First-principles data

At the RPBE//rev-vdW-DF2 level, the reaction H2O2* → OOH* + H* on Ir(111) precovered with 1.9 (EtCp) per nm² (1.61 nm² cell) (remark: an adsorbed state may be short-lived) shows a reverse activation barrier from the separately adsorbed products of 1.01 eV.
At the r2SCAN+rVV10//rev-vdW-DF2 level, SiH3CH3* → CH3* + SiH3* on Si-terminated NbSi2(10-12) with 7.8 CH3O nm⁻² preadsorbed (surface cell area 1.53 nm²) (remark: the same calculation in rev-vdW-DF2 missed its lab check on clean surfaces' barriers; the surface itself rearranges; the layer rearranges into a higher form than its reference, and a lower one may exist; only an estimate, as no saddle converged) shows a reverse activation barrier from the separately adsorbed products of 1.61 eV and an ETS − E(gas-phase reactant) of 2.10 eV.